Task: estimate the TASK on r2SCAN geometries result for GaN (hexagonal, P63mc) with 2.78% Y occupancy on the Ga site (1.2×10²¹ cm⁻³) (periodic neutral impurities, r2SCAN lattice of the undoped host, spin-orbit coupling neglected) (remark: not checked against measurements).
Answer: center of the conduction-band Y d level relative to the valence band edge 6.17 eV, onset of the Y d band within the conduction band, measured from the valence band top 5.94 eV, top of the Y d states in the conduction band, measured from the valence band maximum 6.40 eV, Y d-level occupancy (level in the CB) 0.0 % and Y weight (Y d level in CB) 33 %